First-principles data

DFT-PBEsol gives rock-salt SrSe (No. 225) a Poisson's ratio (Hill average) of 0.235, a longitudinal speed of sound in a polycrystal of 4.264 km/s, a transverse speed of sound in a polycrystal of 2.510 km/s and an elastic Debye temperature of 266.9 K. DFT-PBEsol gives Sc4CN3 (Pm-3m) a Poisson's ratio (Hill average) of 0.212, a longitudinal speed of sound in a polycrystal of 9.591 km/s, a transverse speed of sound in a polycrystal of 5.798 km/s and an elastic Debye temperature of 845.6 K. DFT-PBE predicts that Ag2LiScF6 (Fm-3m) (at 6 GPa) has a Poisson's ratio (Hill average) of 0.349, a longitudinal speed of sound in a polycrystal of 4.893 km/s, a transverse speed of sound in a polycrystal of 2.353 km/s and an elastic Debye temperature of 343.6 K. DFT-PBE gives antiperovskite La$_3$AlC a Poisson's ratio (Hill average) of 0.243, a longitudinal speed of sound in a polycrystal of 4.373 km/s, a transverse speed of sound in a polycrystal of 2.549 km/s and an elastic Debye temperature of 276.6 K. PBE+D3(BJ) gives LiAgSe (F-43m) a Poisson's ratio (Hill average) of 0.361, a longitudinal speed of sound in a polycrystal of 3.707 km/s, a transverse speed of sound in a polycrystal of 1.730 km/s and an elastic Debye temperature of 216.2 K. r2SCAN+SOC predicts that vacancy-ordered double perovskite Cs$_2$SnBr$_6$ (No. 225) has a Poisson's ratio (Hill average) of 0.263, a longitudinal speed of sound in a polycrystal of 2.133 km/s, a transverse speed of sound in a polycrystal of 1.210 km/s and an elastic Debye temperature of 120.4 K. DFT-PBEsol gives cubic CsAlO$_2$ (No. 227) a Poisson's ratio (Hill average) of 0.293, a longitudinal speed of sound in a polycrystal of 5.821 km/s, a transverse speed of sound in a polycrystal of 3.148 km/s and an elastic Debye temperature of 408.9 K. r2SCAN+D3(BJ) gives cubic Ba$_2$Si (No. 225) a Poisson's ratio (Hill average) of 0.280, a longitudinal speed of sound in a polycrystal of 3.160 km/s, a transverse speed of sound in a polycrystal of 1.746 km/s and an elastic Debye temperature of 166.2 K.